DFT results

Crystal & Symmetry & System & Functional & Remark & Result \\
\hline
In-Zn-O in the amorphous phase (In:Zn at. ratio 2:1) & - & O atom (bonded to 3 In and 1 Zn; to 3 In without the defect; 2.76 Å from the defect) at interstitial H (charge -1; as a hydroxyl; nearest metals Zn at 2.4 Å, In at 2.5 Å, Zn at 2.8 Å, Zn at 2.8 Å and Zn at 2.9 Å) & HSE06 on r²SCAN geometries & such values missed their lab check; a learned potential made the glass; it may ionize in a larger cell; metals trap two of the electrons, and in HSE06 such forms are almost never as stable as charge +1; includes a lasting rearrangement of the glass & quadrupole coupling C_Q of ¹⁷O 3.04 MHz \\
4H-SiC & P63mc & C on Si's site next to vanadium (V, which isn't a vacancy) on Si's site, 4H polytype, charge 0, spin 1/2, on the quasi-cubic site of Si and the quasi-cubic site of Si, about C1 symmetry, nucleus: Si with 4 C at 1.87 to 1.89 Å, 3.14 Å from the atom with the most spin & hybrid DFT (HSE06) & the isotropic part lacks core polarization & principal ²⁹Si hyperfine value (smallest in size) -26.9 MHz; principal ²⁹Si hyperfine value (middle in size) -27.2 MHz; principal ²⁹Si hyperfine value (largest in size) -33.6 MHz \\
bare hexagonal La2O3(0001) & - & C atom (in C4F3; bonded to 2 C and F) of reacted hexafluorobutadiene (split into 3 × F (on La) and C4F3 (on La and O)), coverage 0.83 per nm² & r²SCAN ΔSCF on r²SCAN+rVV10 geometries & its lab check passed, but had no case like this; other products may be lower; a little less sure, as it converged slowly & core-level C 1s binding energy (from the vacuum level of the adsorbate-free surface, calibrated to one measured line) 292.30 eV \\
N$_2$H$_4$* dissociation to NH$_2$NH* and H* on the Mo(321) surface at a Cp precoverage of 2.4 nm⁻² & - & 1.67 nm² of surface per periodic cell & rev-vdW-DF2 & the layer has a lower arrangement that the search missed & N-H distance in the transition state (breaking bond) 1.34 Å; magnitude of the transition state's imaginary frequency (rigid slab) 1201 cm-1; net Bader charge on the adsorbate in the transition state -0.40 e; zero-point correction to the forward barrier -0.18 eV \\
aluminum nitride & - & complex formed by titanium incorporated on the aluminum sublattice and silicon incorporated on the aluminum sublattice, charge +1, spin 1/2, about C1 symmetry, nucleus: Al with 4 N at 1.88 to 1.89 Å, 3.13 Å from the atom with the most spin & r²SCAN on HSE06 geometries & the isotropic part lacks core polarization & isotropic ²⁷Al hyperfine coupling a 11.5 MHz; axial ²⁷Al hyperfine coupling b (A∥ = a + 2b) 1.19 MHz \\
α-cristobalite SiO$_2$(101) surface, reconstructed and NH$_2$-decorated, after 1.2 HF/nm² have adsorbed & - & removal of one surface atom as H2O(g), simulation cell with a 1.63 nm² cross-section parallel to the surface & rev-vdW-DF2//r²SCAN+rVV10 & not checked against measurements; an upper bound; the surface is metastable, as it has a lower form & removal energy (at the easiest site found, with any ligands taken from the surface) 4.02 eV \\
O vacancy near the amorphous HfO$_2$/amorphous SiO$_2$ interface (model 2) & - & 1.0 Å into the amorphous HfO2 from interface 1, total charge +2, reaction: H in the O vacancy + H on a nearby anion → the vacancy + H2 & HISS & one path at one site in one model; the reactants have a lower arrangement; not checked against measurements & forward barrier 0.91 eV; reaction energy (final less initial state) 0.69 eV \\
Al$_4$Sb$_3$As & P$\bar{4}$3m & magnesium incorporated on the aluminum sublattice, alloy with ordered site occupancies & hybrid DFT (HSE06) & not checked against measurements & highest stable charge 0.00 e; lowest stable charge -1 e \\